Computed values

Y6Ga2CN (P4/mmm)
functional: OFR2
DOS near EF (about ±0.2 eV): 0.310 states/eV per atom

Zr2FeIr2CoAl2 (P-4m2), +1.5% uniaxial strain along [001]
functional: HSE06 hybrid DFT
DOS near EF (about ±0.2 eV): 0.110 states/eV per atom
near-EF spin polarization: 99.99 %
largest atomic spin magnetic moment: 1.615 μ_B

Co2Ta (Fd-3m, No. 227), under biaxial strain of +1.5% in the (001) plane
functional: r2SCAN meta-GGA
DOS near EF (about ±0.2 eV): 0.805 states/eV per atom
near-EF spin polarization: 21.80 %
largest atomic spin magnetic moment: 1.528 μ_B

Nb2Ta2CN3 (Cm, No. 8), -3% [100] uniaxial strain
functional: MN12-L
DOS near EF (about ±0.2 eV): 0.294 states/eV per atom